We ran PBEsol on HSE06 geometries on Mg on Si's site next to Ti on Si's site in 4H-SiC in P63mc (4H polytype, charge -1, spin 1/2, on the quasi-cubic site of Si and the quasi-cubic site of Si, about C1 symmetry, nucleus: Si with 4 C at 1.85 to 1.89 Å, 1.85 Å from the atom with the most spin, mean of 2 alike) (remark: the isotropic part lacks core polarization) and found that its Si-29 contact hyperfine constant is 16.8 MHz and its ²⁹Si dipolar hyperfine coupling T (A∥ = a_iso + 2T) is 0.14 MHz.